First-principles data

DFT-PBEsol run on CdInPSe(11-20) surface (space group R3m), slab thickness = 10.5 Å finished: surface formation energy = 0.51 J m⁻²